W7Mo5 in No. 65, Re(W) (site 2 of 3), on 1 of 14 sublattice sites
functional: r2SCAN meta-GGA
substitution energy E_sub: 0.1 eV

Nb2W2S5Se3 in No. 1, Te(Se) (site 3 of 3), on 1 of 6 sublattice sites
functional: HSE06 hybrid DFT
remark: doubtful: it includes the strain energy of another functional's geometry
substitution energy E_sub: 0.8 eV

Hg3Zn2Se5 in Cm, Cd substituting for Hg (site 2 of 3), 1 in 9
functional: r2SCAN+D3(BJ)-ATM
substitution energy E_sub: -1.0 eV

AgInTe2 in I-42d, Au substituting for In, 1 in 8
functional: PET-OMAD-S (machine-learned potential)
substitution energy E_sub: 1.4 eV

Zr3Cu4Si4 in No. 12, Hf(Zr) (12-fold site), on 1 of 9 sublattice sites
functional: r2SCAN meta-GGA
substitution energy E_sub: 0.3 eV

InGa5Al2N8 in No. 115, C(N) (next to 1 Al and 3 Ga), on 1 of 16 sublattice sites
functional: MACE-MPA-0 (machine-learned potential)
substitution energy E_sub: 2.7 eV

high-pressure clinoenstatite (magnesium metasilicate), B(Si), on 1 of 8 sublattice sites
functional: SevenNet-l3i5 (machine-learned potential)
substitution energy E_sub: 3.6 eV

TiSi3TaC5 in No. 156, B(C) (site 2 of 5), on 1 of 20 sublattice sites
functional: r2SCAN meta-GGA
substitution energy E_sub: 1.5 eV

RuPd7 in No. 225, Mo(Ru), on 1 of 4 sublattice sites
functional: DFT (PBEsol)
remark: doubtful
substitution energy E_sub: -0.9 eV

Sc2Se in No. 164, P(Se), on 1 of 9 sublattice sites
functional: r2SCAN+SOC
remark: doubtful: it includes the strain energy of another functional's geometry
substitution energy E_sub: 0.4 eV

Sc6IrTe2 in No. 157, Cl(Te), on 1 of 12 sublattice sites
functional: HSE06 hybrid DFT
substitution energy E_sub: 0.5 eV

Y3Ru2Au in No. 123, Cu(Au), on 1 of 4 sublattice sites
functional: DFT-LDA
remark: doubtful: it includes the strain energy of another functional's geometry
substitution energy E_sub: 1.4 eV